First-principles data

We ran MACE-MPA-0 (machine-learned potential) on rhombohedral magnesia in #166 and found that its energy difference ΔE vs. the rock salt (B1) structure is 58.83 meV/atom. When δ-Ni5Ga3 is calculated with MACE-MPA-0 (machine-learned potential), the formation energy is -0.37 eV per atom. We ran PBE0 on cubic PTO in #221 and found that its theoretical minimum direct energy gap is 3.487 eV. We ran GGA-PBEsol on trigonal CoAg3Cu2Sn6 intermetallic in #164 (+1% uniaxial strain along [11-20]) and found that its strain averaged over the two transverse directions is -0.404 %.